Compound & Case & Theory & Remark & Result \\
\hline
H-saturated 3C-SiC(001) (2×1) surface & reaction Al(CH3)3(g) + H* → Al(CH3)2* + CH4(g) (exchange with a surface group; the two bonds swap partners) at a surface Si atom, 1.52 nm² cell & transition-state theory on rev-vdW-DF2//r²SCAN+rVV10 & not checked against measurements & log10 of the rate constant of crossing the barrier in s⁻¹ (from the adsorbed state, 1100 °C) 8.3; log10 of the rate constant of crossing the barrier in s⁻¹ (from the adsorbed state, 1350 °C) 9.0 \\
hydroxylated monoclinic HfO2(-111), with 2.3 terminal OH and 2.3 bridging OH per nm² & reaction O-H* + BH3 → O-BH2* + H2 (first ligand exchange), 1.31 nm² cell & transition-state theory on rev-vdW-DF2//r²SCAN+rVV10 & r2SCAN+rVV10 missed its lab check on barriers; other bonds change too & log10 of the rate constant of crossing the barrier in s⁻¹ (from the adsorbed state, 100 °C) 5.7; log10 of the rate constant of crossing the barrier in s⁻¹ (from the adsorbed state, 200 °C) 7.4; log10 of the rate constant of crossing the barrier in s⁻¹ (from the adsorbed state, 300 °C) 8.6; log10 of the rate constant of crossing the barrier in s⁻¹ (from the adsorbed state, 400 °C) 9.4 \\
hexagonal wurtzite ZnO(0001) surface hydroxylated with 5.6 bridge-bonded OH per nm² & reaction O-In(acac)2* + H2O → O-In(OH)(acac)* + Hacac (co-reactant's ligand exchange; following O-H* + In(acac)3 → O-In(acac)2* + Hacac; the grafted In is bonded to one O and one OH of the surface), 1.08 nm² cell & transition-state theory on RPBE//r²SCAN+rVV10 & r2SCAN+rVV10 missed its lab check on barriers; a lower path may exist; the polar slab has an unscreened field; this method's largest rise lies between other states & log10 of the rate constant of crossing the barrier in s⁻¹ (from an intermediate, 400 °C) 8.6 \\
hydroxylated α-cristobalite SiO$_{2}$(101) with 4.9 single silanols per nm² & reaction O-SbBr2* + H2O → O-SbBr(OH)* + HBr (co-reactant's ligand exchange; following O-H* + SbBr3 → O-SbBr2* + HBr; the grafted Sb is bonded to one O of the surface), 1.63 nm² cell & transition-state theory on HSE06-D3(BJ)//r²SCAN+rVV10 & r2SCAN+rVV10 missed its lab check on barriers; a barrierless path may exist; a lower path may exist; the products lie above the transition state & log10 of the rate constant of crossing the barrier in s⁻¹ (from the adsorbed state, 300 °C) 4.6; log10 of the rate constant of crossing the barrier in s⁻¹ (from the adsorbed state, 400 °C) 5.6 \\
bare β-Si3N4(0001) & reaction Ti(NMe2)3* → Ti(NMe2)2* + NMe2* (further dissociation; following Ti(NMe2)4 → Ti(NMe2)3* + NMe2*; the grafted Ti is bonded to three N of the surface), 1.50 nm² cell & transition-state theory on HSE06-D3(BJ)//r²SCAN+rVV10 & not checked against measurements; the saddle may be that of another motion & log10 of the rate constant of crossing the barrier in s⁻¹ (from the start of the path, 100 °C) 4.6; log10 of the rate constant of crossing the barrier in s⁻¹ (from the start of the path, 200 °C) 6.4; log10 of the rate constant of crossing the barrier in s⁻¹ (from the start of the path, 300 °C) 7.5; log10 of the rate constant of crossing the barrier in s⁻¹ (from the start of the path, 400 °C) 8.4 \\
bare AlAs(001)-c(4×4) (β structure) & reaction AsH2C(CH3)3(g) → AsHC(CH3)3* + H* (dissociative adsorption) at the two atoms of one dimer (bare As and bare As), the dimer is the middle one of its block, 1.28 nm² cell & transition-state theory on r²SCAN+rVV10 & this method missed its lab check on barriers & log10 of the rate constant of crossing the barrier in s⁻¹ (from the adsorbed state, 400 °C) 0.2; log10 of the rate constant of crossing the barrier in s⁻¹ (from the adsorbed state, 550 °C) 2.5; log10 of the rate constant of crossing the barrier in s⁻¹ (from the adsorbed state, 700 °C) 4.1 \\
Si(110) surface with each topmost Si atom bonded to one H atom & etch step (*Si)(*SiH)2SiF + HF(g) + NH3(g) → (*SiH)2SiF2 + *SiH + NH3(g) (HF breaking the Si-Si back bond, with NH3 as the proton's relay), 1.25 nm² cell & transition-state theory on RPBE//r²SCAN+rVV10 & r2SCAN+rVV10 missed its lab check on barriers; the saddle may be that of another motion; this method's largest rise lies between other states & log10 of the rate constant of crossing the barrier in s⁻¹ (from the adsorbed state, 25 °C) -16.8; log10 of the rate constant of crossing the barrier in s⁻¹ (from the adsorbed state, 250 °C) -5.0; log10 of the rate constant of crossing the barrier in s⁻¹ (from the adsorbed state, 600 °C) 1.2 \\
hydroxylated α-Al2O3(0001), with 15.3 bridging OH per nm² & reaction O-H* + Ga2Cl6 → O-Ga2Cl5* + HCl (first ligand exchange), 1.37 nm² cell & transition-state theory on RPBE//r²SCAN+rVV10 & r2SCAN+rVV10 missed its lab check on barriers; a barrierless path may exist; a higher saddle may lie on the way & log10 of the rate constant of crossing the barrier in s⁻¹ (from the adsorbed state, 100 °C) -0.2; log10 of the rate constant of crossing the barrier in s⁻¹ (from the adsorbed state, 200 °C) 2.7; log10 of the rate constant of crossing the barrier in s⁻¹ (from the adsorbed state, 300 °C) 4.5; log10 of the rate constant of crossing the barrier in s⁻¹ (from the adsorbed state, 400 °C) 5.8 \\